{"formula": "ZnMn2SiS5", "sg": "#31", "xc": "r2SCAN+rVV10", "atomic volume [Å3/atom]": 19}
{"formula": "Ta2CuB2", "sg": "#12", "xc": "DFT-r2SCAN", "atomic volume [Å3/atom]": 11}
{"formula": "Ag2PtHfO5", "sg": "#2", "xc": "DFT-r2SCAN", "atomic volume [Å3/atom]": 13}
{"formula": "Fe2Al2Si3", "sg": "#1", "xc": "DFT-r2SCAN", "atomic volume [Å3/atom]": 14}
{"formula": "ReN2", "sg": "P21/c", "xc": "DFT-PBEsol", "atomic volume [Å3/atom]": 9}
{"formula": "Bi3NbO5", "sg": "#7", "xc": "r2SCAN+rVV10", "atomic volume [Å3/atom]": 17}
{"formula": "V(AsO4)F", "sg": "#19", "xc": "r2SCAN+U+rVV10", "atomic volume [Å3/atom]": 13}
{"formula": "Al2HfSe5", "sg": "#164", "xc": "r2SCAN+rVV10", "atomic volume [Å3/atom]": 25}